Calculations on Ga<sub>3</sub>Er<sub>5</sub> (No. 193) with r2SCAN yield a bulk modulus under hydrostatic loading of 63.3 GPa.

With r2SCAN+SOC, we obtain for HfMgK<sub>2</sub>Te<sub>4</sub> (No. 10) a spin splitting ΔE<sub>VB</sub> of 0.00 meV, a valence-band spin-splitting coefficient α of 0.00 eV Å, a spin-orbit-induced spin splitting in the conduction band of 0.00 meV and a spin-splitting coefficient α<sub>CB</sub> of 0.00 eV Å.

Calculations on LiAgCaCl4 (Imma) with r2SCAN shifted to the HSE06 gap yield a direct absorption edge (α = 1 μm⁻¹) of 5.05 eV, a calculated E<sub>onset</sub> − E<sub>g</sub> of 0.17 eV, a direct absorption edge (α = 10 μm⁻¹) of 6.04 eV, an α at 589 nm (direct transitions only) of 0.00 per μm and a theoretical maximum power conversion efficiency of a 0.5 μm thick solar cell from direct absorption of 0.0 %.

Calculations on C<sub>12</sub>H<sub>16</sub>FNO<sub>4</sub> (No. 2) with HSE06 yield a calculated min. direct gap of 4.71 eV and a calculated E<sub>g</sub>^SOC of 4.71 eV.

Calculations on Ga<sub>2</sub>TlRbCl<sub>8</sub> (No. 148) with r2SCAN+rVV10 yield a Rb 4p PDOS per atom integrated over occupied states of 6.0, a VBM-referenced center of mass of the occupied Rb 4p partial DOS of -8.57 eV, a Tl 6s PDOS per atom integrated over occupied states of 2.0, a VBM-referenced center of mass of the occupied Tl 6s partial DOS of -2.32 eV, a Tl 6p PDOS per atom integrated over occupied states of 0.6 and a Ga 4s PDOS per atom integrated over occupied states of 0.8.

Calculations on V<sub>2</sub>TiEuO<sub>8</sub> (No. 5) with r2SCAN yield an absolute value of the nuclear quadrupole coupling constant of titanium of 15.6 MHz, a highest pure quadrupole resonance frequency of titanium of 3.11 MHz, a principal component of the electric field gradient at the vanadium site of 0.99 ×10²¹ V/m², a V-site field-gradient asymmetry parameter of 0.66, an absolute value of the nuclear quadrupole coupling constant of vanadium of 1.25 MHz and a highest pure quadrupole resonance frequency of vanadium of 0.255 MHz.

With r2SCAN+U, we obtain for AcUZrO6 (P-31c) a ΔE to next VB (same spin) of 0.00 eV and an energy offset to the valence-band maximum of the other spin channel of 1.30 eV.

Calculations on Pd6Au5Te (Immm) with r2SCAN yield a calculated E<sub>g</sub>^SOC of 0.00 eV.